First-principles data

crystal	symmetry	functional	AFQMC cohesive energy density [eV/Å³]
KPN2	I-42d	derived from r2SCAN and from AFQMC on cohesion (with the RPA's size correction)	0.338
chalcopyrite BeSiN2	-	derived from r2SCAN and from AFQMC on cohesion (with the RPA's size correction)	0.709